Simulation summary

HSE06 run on Zn3Cd5S7Te in Cm, no. 8 finished: enthalpy of formation = -0.76 eV per atom
r²SCAN run on CdSnZnSe3 in P3m1 finished: enthalpy of formation = -0.51 eV per atom
HSE06 run on BiSnAu2 in P-6m2, no. 187, P-6m2 ordering, 50% unlike pairs (remark: doubtful: it includes the strain energy of another functional's geometry) finished: enthalpy of formation = -0.07 eV per atom
MS-B86bl run on Ti2Si in I4/mcm finished: enthalpy of formation = -0.67 eV per atom
PBEsol run on Li2Ba2AsBi in Amm2, no. 38 finished: enthalpy of formation = -0.92 eV per atom
r2SCAN+D3(BJ) run on C4H12Br6O4Ta2 in P-1, no. 2 finished: enthalpy of formation = -0.88 eV per atom
PBEsol run on MgPtGa in P-62m finished: enthalpy of formation = -0.71 eV per atom
PET-OMat-S+D3(BJ) (machine-learned potential) run on magnesium thioaluminate in R-3m, no. 166 finished: enthalpy of formation = -1.27 eV per atom
HSE06 run on Sn8Au2Pd3Ni in Pm, no. 6 finished: enthalpy of formation = -0.37 eV per atom
PBEsol run on zinc indate in Cmcm, no. 63 finished: enthalpy of formation = -1.47 eV per atom
r²SCAN run on Mn2Co4AlGe in R-3m finished: enthalpy of formation = -0.35 eV per atom
MACE-MPA-0 (machine-learned potential) run on CuPd3Fe in Cmcm, no. 63 finished: enthalpy of formation = -0.12 eV per atom
r²SCAN run on Ag4Mg2Eu in I4/mmm, no. 139 finished: enthalpy of formation = -0.26 eV per atom
r²SCAN run on Au5SnAs2 in Immm finished: enthalpy of formation = 0.13 eV per atom
r2SCAN+SOC run on Sc8Si in I4/mmm finished: enthalpy of formation = -0.11 eV per atom
vdW-DF-cx run on AlPtSr in P2_13, no. 198 (remark: doubtful: it includes the strain energy of another functional's geometry) finished: enthalpy of formation = -0.86 eV per atom
LDA run on Pd2GeSi in Pmma, no. 51 (remark: doubtful: it includes the strain energy of another functional's geometry) finished: enthalpy of formation = -0.50 eV per atom
WC run on HgCuO in P21/m (remark: doubtful: it includes the strain energy of another functional's geometry) finished: enthalpy of formation = -0.25 eV per atom
r²SCAN run on In6Cr6P2N in C2/m, no. 12 finished: enthalpy of formation = -0.11 eV per atom
SevenNet-0 (machine-learned potential) run on GaAlNb6 in Pm-3, no. 200 finished: enthalpy of formation = -0.19 eV per atom
PET-OMat-S (machine-learned potential) run on Pd7Ti in P-6m2, no. 187 finished: enthalpy of formation = -0.35 eV per atom
HSE06 run on YZrSbO6 in P-31c finished: enthalpy of formation = -2.83 eV per atom
HSE06+D3(BJ) run on C5H4N2O3Te2 in P-1 finished: enthalpy of formation = -0.23 eV per atom
LDA run on Fe2CrMn5Mo4 in C2/m, no. 12 finished: enthalpy of formation = -0.11 eV per atom